We ran harmonic transition-state theory on optB88-vdW//rev-vdW-DF2 on MoHF4* + H* -> MoF4* + H2* on Mo (110) (remark: the same calculation in rev-vdW-DF2 missed its lab check on barriers; only an estimate, as no saddle converged) and found that its lg(kf/s⁻¹) at 200 °C, site-normalised, unit coverages is -6.8, its lg(kf/s⁻¹) at 300 °C, site-normalised, unit coverages is -3.4, its lg(kf/s⁻¹) at 400 °C, site-normalised, unit coverages is -1.1 and its lg(k_rev/s⁻¹) at 300 °C, site-normalised, unit coverages is 0.0. When the reaction Ru(dmpd)2* + H* → Ru(dmpd)* + Hdmpd* on Ru(0001) precovered with 10.1 H per nm² (1.59 nm² cell, Hdmpd: 2,4-dimethyl-1,3-pentadiene, dmpd: 2,4-dimethylpentadienyl) is calculated with harmonic transition-state theory on rev-vdW-DF2 (remark: this method missed its lab check on clean surfaces' barriers; the search may have missed a lower arrangement of the layer; the path may rise further; the barrier may be too low, as DFT didn't follow the whole path; a lower path may have been missed; only an estimate, as no saddle converged; may be too fast, as any rise to the separated fragments isn't counted), the lg(kf/s⁻¹) at 200 °C, site-normalised, unit coverages is -0.6, the lg(kf/s⁻¹) at 300 °C, site-normalised, unit coverages is 1.9 and the lg(kf/s⁻¹) at 400 °C, site-normalised, unit coverages is 3.8.